[r2SCAN meta-GGA] orthorhombic Ca2Ga3 in Fdd2: imaginary dielectric function ε2 (interband only) at 3 eV = 10, imaginary dielectric function ε2 (interband only) at 5 eV = 5.5
[r2SCAN meta-GGA] orthorhombic YRhGa in Pnma: imaginary dielectric function ε2 (interband only) at 0.5 eV = 40, imaginary dielectric function ε2 (interband only) at 0.75 eV = 41, imaginary dielectric function ε2 (interband only) at 1 eV = 30, imaginary dielectric function ε2 (interband only) at 1.25 eV = 26, imaginary dielectric function ε2 (interband only) at 1.5 eV = 21, imaginary dielectric function ε2 (interband only) at 2 eV = 17
[r2SCAN meta-GGA] orthorhombic HfNiSi3 in Cmmm: imaginary dielectric function ε2 (interband only) at 3 eV = 19, imaginary dielectric function ε2 (interband only) at 5 eV = 14
[r2SCAN meta-GGA] tetragonal SrMgPdSn2 in P4/nmm: imaginary dielectric function ε2 (interband only) at 3 eV = 9.5, imaginary dielectric function ε2 (interband only) at 5 eV = 5.5
[r2SCAN meta-GGA] hexagonal Mg3RhAl3Ge2 in P-62m: imaginary dielectric function ε2 (interband only) at 3 eV = 22, imaginary dielectric function ε2 (interband only) at 5 eV = 8.2
[r2SCAN meta-GGA] orthorhombic Ta3Mo13 in Amm2: imaginary dielectric function ε2 (interband only) at 0.5 eV = 38, imaginary dielectric function ε2 (interband only) at 0.75 eV = 25, imaginary dielectric function ε2 (interband only) at 1 eV = 31, imaginary dielectric function ε2 (interband only) at 1.25 eV = 37, imaginary dielectric function ε2 (interband only) at 1.5 eV = 35, imaginary dielectric function ε2 (interband only) at 2 eV = 27
[r2SCAN meta-GGA] tetragonal V2AuGa in P4/nmm: imaginary dielectric function ε2 (interband only) at 3 eV = 21, imaginary dielectric function ε2 (interband only) at 5 eV = 8.9
[r2SCAN meta-GGA] orthorhombic MgRhSi2 in Cmcm: imaginary dielectric function ε2 (interband only) at 3 eV = 16, imaginary dielectric function ε2 (interband only) at 5 eV = 9.5